DFT results

SevenNet-l3i5 (machine-learned potential) gives Ti2NbWCo8 (Pmm2) (-1% biaxial strain in the (010) plane) an E_strained − E_unstrained of 2.669 meV per atom and a direction-averaged in-plane stress σ_ip (positive for tension) of -3.574 GPa.
DFT (PBEsol) predicts that rhombohedral SnSi6Ge7 (R3m) (+1% uniaxial strain along [0001]) has an E_strained − E_unstrained of 0.963 meV per atom and a uniaxial stress σ (positive in tension) of 1.477 GPa.
CHGNet 0.3.0 (machine-learned potential) predicts that PdNiGe2 (P21/m) (-3% biaxial strain in the (010) plane) has an E_strained − E_unstrained of 5.480 meV per atom and a direction-averaged in-plane stress σ_ip (positive for tension) of -1.720 GPa.
REBO (force field) gives an isolated sheet of MoS2 (+1.5% biaxial strain in its plane) an E_strained − E_unstrained of 7.929 meV per atom and a mean normal membrane stress (tension positive) of 2.842 N/m.
PET-OMat-S (machine-learned potential) predicts that Sr2HfTiO6 (I4/m) (+3.6% biaxial strain in the (001) plane) has an E_strained − E_unstrained of 28.75 meV per atom and a direction-averaged in-plane stress σ_ip (positive for tension) of 9.323 GPa.
PET-OMat-S (machine-learned potential) predicts that monoclinic SnGe (C2/m) (+3% biaxial strain in the (010) plane) has an E_strained − E_unstrained of 10.87 meV per atom and a direction-averaged in-plane stress σ_ip (positive for tension) of 2.007 GPa.
PET-MAD-S 1.6 (machine-learned potential) predicts that PdSe2 (Pa-3) (+1.6% biaxial strain in the (111) plane, other dimensions held) has an E_strained − E_unstrained of 5.702 meV per atom and a direction-averaged in-plane stress σ_ip (positive for tension) of 2.702 GPa.
SevenNet-l3i5 (machine-learned potential) gives inverse spinel Fe3O4 (-2% uniaxial strain along [001]) an E_strained − E_unstrained of 1.252 meV per atom and a uniaxial stress σ (positive in tension) of -1.761 GPa.
DFT (PBEsol) predicts that orthorhombic YSc3AlN5 (Imm2) (+2.4% biaxial strain in the (010) plane) has an E_strained − E_unstrained of 16.53 meV per atom and a direction-averaged in-plane stress σ_ip (positive for tension) of 9.371 GPa.
SevenNet-0 (machine-learned potential) gives orthorhombic Pb3SSe2 (Immm) (+2.4% biaxial strain in the (001) plane) an E_strained − E_unstrained of 7.250 meV per atom and a direction-averaged in-plane stress σ_ip (positive for tension) of 1.616 GPa.
DFT-LDA predicts that Sn2SeTe (Amm2) (-3% biaxial strain in the (001) plane) has an E_strained − E_unstrained of 22.38 meV per atom and a direction-averaged in-plane stress σ_ip (positive for tension) of -4.419 GPa.
MACE-MPA-0 (machine-learned potential) gives orthorhombic W2MoSi6 (C222) (+4.5% shear strain between [001] and [010]) an E_strained − E_unstrained of 15.85 meV per atom and a shear component of the stress tensor of 8.243 GPa.
GFN1-xTB (tight binding) predicts that ScTi3N4 (Pm-3m) (+2% biaxial strain in the (001) plane) has an E_strained − E_unstrained of 7.589 meV per atom and a direction-averaged in-plane stress σ_ip (positive for tension) of 5.614 GPa.
PET-MAD-S 1.6+D3(BJ) (machine-learned potential) predicts that orthorhombic ZrO2 (Pca2_1) (+2% biaxial strain in the (100) plane) has an E_strained − E_unstrained of 11.75 meV per atom and a direction-averaged in-plane stress σ_ip (positive for tension) of 8.406 GPa.
DFT (PBEsol) predicts that rhombohedral HgZn4S5 (R3m) (-0.5% uniaxial strain along [1-100]) has an E_strained − E_unstrained of 0.153 meV per atom and a uniaxial stress σ (positive in tension) of -0.391 GPa.
DFT (PBEsol) gives trigonal Hg2Cd2S3Se (P3m1) (-0.5% biaxial strain in the (11-20) plane) an E_strained − E_unstrained of 0.323 meV per atom and a direction-averaged in-plane stress σ_ip (positive for tension) of -0.350 GPa.